| Formula | Case | Functional | Remark | Ground-state q_Bader(Mo) [e] | QTAIM charge of Mo in the presence of the core hole, including the hole's charge [e] |
|---|---|---|---|---|---|
| clean (110) surface of molybdenum | surface Mo atom (bonded to H and 10 Mo; level with the adsorbate-free surface's top heavy atom; one of 3 alike) beside reacted SiH4 (split into SiH (on Mo) and 3 × H (on Mo)), at a coverage of 0.89/nm² | r²SCAN on r²SCAN+rVV10 geometries | other products may be lower | 0.08 | -0.36 |